Calculated properties

crystal, space group, case, method, result
monoclinic ordered In0.5Ga0.5S, #12, -, r2SCAN+D3(BJ), mean electron mass 0.21 electron masses
La3PdGa3Ge2, P-62m, -, DFT (PBEsol), energy of formation -0.79 eV per atom
tetragonal AgBSe2(110), #122, 6.0 Å slab, PET-MAD-S 1.6+D3(BJ) (machine-learned potential), surface energy 0.41 J/m²
Ag3Cu4, R3, "neutral Cu vacancy (site 1 of 2), 28-atom cell", r2SCAN meta-GGA, mean outward shift of the defect site's first shell of neighbours -0.002 Å; largest shift of a host atom 0.065 Å
orthorhombic Ca2ScO3(001), #71, 4.9 Å slab, r2SCAN meta-GGA, mean distance to the nearest neighbour 2.235 Å; distance between the film's outermost nuclei 3.499 Å; shortest distance between two atoms 2.115 Å
ScBiO3, P21/c, "(001) surface, 11.3 Å film", HSE06 hybrid DFT, mean distance to the nearest neighbour 2.069 Å; distance between the film's outermost nuclei 9.917 Å; shortest distance between two atoms 1.967 Å
rhombohedral Rb4PtAs2(11-20), #166, 14.5 Å slab, DFT (PBEsol), surface energy 0.27 J/m²
monoclinic CrRu5, #8, -, DFT (PBEsol), bulk modulus 335 GPa
Fe4CoAl2, R-3m, -, DFT (PBEsol), net moment 1.06 μB per atom
tetragonal InSnBi(100), #107, 5.4 Å slab, SOGGA, theoretical band gap 0.00 eV
tetragonal NbCoSi(001), #129, 18.5 Å slab, r2SCAN meta-GGA, surface energy 2.55 J/m²
monoclinic In3BiTe(010), #11, 4.7 Å slab, HSE06 hybrid DFT, theoretical band gap 0.00 eV